Computed values

- a-InGaZnO<sub>4</sub> cooled at a rate of 270 × 10¹² K/s, metal atom (of those within 4 Å) whose 1s level changes most at interstitial H (charge +1): LAK ΔSCF on r²SCAN geometries (remark: not checked against measurements; a learned potential made the glass; without the cell's charged background, about 0.2 eV higher per unit of positive charge; some sites include a lasting rearrangement of the glass) mean Ga 2p core-level binding-energy shift over 12 Ga sites (relative to the Ga mean in the defect-free film) 0.34 eV, minimum Ga 2p core-level shift (CLS) across 12 Ga sites, referenced to the mean Ga binding energy in the defect-free film -0.08 eV, E<sub>b</sub>(Ga 2p, highest of 12 Ga sites) − E<sub>b</sub>(Ga 2p, defect-free film mean) 0.66 eV, average Ga 2p chemical shift for gallium bonded to 4 O (9 sites, relative to the mean gallium binding energy in the defect-free film) 0.37 eV, average Ga 2p chemical shift for gallium bonded to 5 O (3 sites, relative to the mean gallium binding energy in the defect-free film) 0.25 eV, mean In 3d core-level binding-energy shift over 8 In sites (relative to the In mean in the defect-free film) 0.26 eV